First-principles data

Ni3Mn3Te2O16 in Cm | r2SCAN+U | electron effective mass: 2.70 m_e
AgInGaSn in Pmm2, 119Sn Mössbauer spectrum | r2SCAN | isomer shift against CaSnO3 or SnO2 (Sn): 2.49 mm/s | quadrupole splitting (Sn): -0.67 mm/s | field gradient Vzz (Sn): 7.88 ×10²¹ V/m² | field gradient's asymmetry (Sn): 0.44